Computed values

According to r²SCAN, the (010) facet of lanthanum digermanide in Cmmm, no. 65 has a r2SCAN E_ads(H2O, molecular) of -0.96 eV.

At the r²SCAN level, the (111) facet of manganese monoboride in Cmcm, no. 63 shows a r2SCAN E_ads(H2O, molecular) of -0.64 eV.

According to r²SCAN, the (310) facet of Cr4Re in I4/m, no. 87 has a r2SCAN E_ads(H2O, molecular) of -0.76 eV.

At the r²SCAN level, the (112) facet of stannite Cu2HgSnTe4 shows a r2SCAN E_ads(H2O, molecular) of -0.26 eV.

At the r²SCAN level, the (001) facet of Co5Ga6 in Immm, no. 71 shows a r2SCAN E_ads(H2O, molecular) of -0.33 eV.

At the r²SCAN level, the (100) surface of Sc2Ta3Ge4 in P21/c shows a r2SCAN E_ads(H2O, molecular) of -1.05 eV.

According to r²SCAN, the (001) surface of Zr4Cu3 in I4/mmm has a r2SCAN E_ads(H2O, molecular) of -0.97 eV.

At the r²SCAN level, the (210) facet of GeTi in Pnma, no. 62 shows a r2SCAN E_ads(H2O, molecular) of -0.82 eV.

At the r²SCAN level, the (001) facet of La5Te7 in C2/m, no. 12 shows a r2SCAN E_ads(H2O, molecular) of -1.02 eV.

At the r²SCAN level, the (111) facet of B6Mn23 in Fm-3m, no. 225 shows a r2SCAN E_ads(H2O, molecular) of -0.74 eV.

According to r²SCAN, the (001) surface of Ni4Sn3Si in P21/m has a r2SCAN E_ads(H2O, molecular) of -0.45 eV.

According to r²SCAN, the (110) facet of NbTe4Tl3 in I-43m, no. 217 has a r2SCAN E_ads(H2O, molecular) of -0.33 eV.